DFT results

## V2Al3 (space group C2/m, #12), [001] axis strained uniaxially by +1%
HSE06 results
density of states within about 0.2 eV of the Fermi level: 0.222 states/eV per atom
energy relative to the unstrained cell: 0.880 meV/atom
uniaxial stress, positive in tension: 2.048 GPa

## ZrVPb (space group I4/mmm, #139), in the ZrVSb lattice
HSE06 results
density of states within about 0.2 eV of the Fermi level: 0.493 states/eV per atom

## Ta3ZrW2 (space group P4/mmm, #123), in the Ta3NbW2 lattice
PBEsol results
density of states within about 0.2 eV of the Fermi level: 0.939 states/eV per atom

## TaNi5 (space group Cmmm, #65), in the VNi5 lattice
PBEsol+SOC results
density of states within about 0.2 eV of the Fermi level: 0.731 states/eV per atom

## SrCaPt3Zn (space group R3m), at 10 GPa
rMS-RPBEl results
density of states within about 0.2 eV of the Fermi level: 0.261 states/eV per atom

## MoCo2Al3 (space group P4/mmm, #123)
LDA results
density of states within about 0.2 eV of the Fermi level: 0.724 states/eV per atom

## MoNi2Al (space group P4/mmm, #123), [110]–[001] shear strain: +1.5%
r2SCAN results
density of states within about 0.2 eV of the Fermi level: 0.757 states/eV per atom
mean Fermi velocity: 3.852 10⁵ m/s
energy relative to the unstrained cell: 1.351 meV/atom
shear stress: 2.352 GPa

## Ta2Al3Sn (space group Fmmm)
optB88-vdW results
density of states within about 0.2 eV of the Fermi level: 0.341 states/eV per atom

## Mn2FeSi (space group F-43m, #216)
PBEsol results
remark: not the ground state; doubtful
density of states within about 0.2 eV of the Fermi level: 0.385 states/eV per atom
mean Fermi velocity: 1.604 10⁵ m/s
spin polarisation near the Fermi level: 58.94 %
shear modulus (Hill average): 145.5 GPa
Young's modulus (Hill average): 367.0 GPa
elastic constant C11: 392.0 GPa

## BaMg2Ge2 (space group I4/mmm, #139), in the BaMg2Au2 lattice
r2SCAN results
density of states within about 0.2 eV of the Fermi level: 0.525 states/eV per atom
Drude plasma energy (mean over directions): 3.321 eV
Drude plasma energy (in the basal plane): 3.553 eV
Drude plasma energy (along c): 2.802 eV
resistivity times mean free path, ρλ (mean over directions): 20.66 10⁻¹⁶ Ω m²
resistivity times mean free path, ρλ (in the basal plane): 18.93 10⁻¹⁶ Ω m²

## CaLaRu2Sn2 (space group P4mm, #99), +1.5% (001) biaxial strain
PBEsol results
density of states within about 0.2 eV of the Fermi level: 0.639 states/eV per atom
energy relative to the unstrained cell: 5.848 meV/atom
mean in-plane stress, positive in tension: 2.646 GPa

## TiCd2 (space group P6/mmm, #191)
HSE06 results
density of states within about 0.2 eV of the Fermi level: 0.776 states/eV per atom
spin polarisation near the Fermi level: 50.03 %
elastic constant C11: -1269 GPa
elastic constant C12: 1491 GPa
elastic constant C13: 24.16 GPa
elastic constant C33: 159.9 GPa

## PtAg4Sn (space group C2/m, #12)
WC results
remark: doubtful
density of states within about 0.2 eV of the Fermi level: 0.297 states/eV per atom

## AuSeH (space group P-1, #2)
LDA results
density of states within about 0.2 eV of the Fermi level: 0.076 states/eV per atom

## Ge4SnC3 (space group P3m1)
LAK results
density of states within about 0.2 eV of the Fermi level: 0.139 states/eV per atom

## Sn3Si6C (space group Imm2, #44), external pressure of 2 GPa
vdW-DF2 results
density of states within about 0.2 eV of the Fermi level: 0.137 states/eV per atom

## hcp iron (space group P6_3/mmc, #194), +1.5% (11-20) biaxial strain
PBEsol results
density of states within about 0.2 eV of the Fermi level: 1.246 states/eV per atom
mean Fermi velocity: 3.655 10⁵ m/s
energy relative to the unstrained cell: 9.011 meV/atom
mean in-plane stress, positive in tension: 9.768 GPa

## ZrVAg (space group P4/nmm, #129), external pressure of 7.5 GPa
SCAN results
density of states within about 0.2 eV of the Fermi level: 0.751 states/eV per atom

## Lu2GaTe (space group R-3m)
optB88-vdW results
density of states within about 0.2 eV of the Fermi level: 0.374 states/eV per atom
mean Fermi velocity: 5.664 10⁵ m/s

## BaSrPdAg (space group F-43m, #216)
HISS results
density of states within about 0.2 eV of the Fermi level: 0.496 states/eV per atom
mean Fermi velocity: 5.810 10⁵ m/s
shear modulus (Hill average): 12.08 GPa
Young's modulus (Hill average): 31.92 GPa
elastic constant C11: 53.56 GPa
elastic constant C12: 17.94 GPa

## vanadium aluminum carbide MAX phase, -1% (10-10) biaxial strain
r2SCAN results
density of states within about 0.2 eV of the Fermi level: 0.533 states/eV per atom
energy relative to the unstrained cell: 2.959 meV/atom
mean in-plane stress, positive in tension: -4.142 GPa

## NbIr (space group P4/mmm, #123)
MS2 results
density of states within about 0.2 eV of the Fermi level: 0.781 states/eV per atom
mean Fermi velocity: 6.332 10⁵ m/s

## MgCd3O4 (space group I4/mmm)
LDA results
density of states within about 0.2 eV of the Fermi level: 0.072 states/eV per atom

## Mo5W3 (space group P4/mmm), on the lattice of Ta5W3
r2SCAN results
density of states within about 0.2 eV of the Fermi level: 0.496 states/eV per atom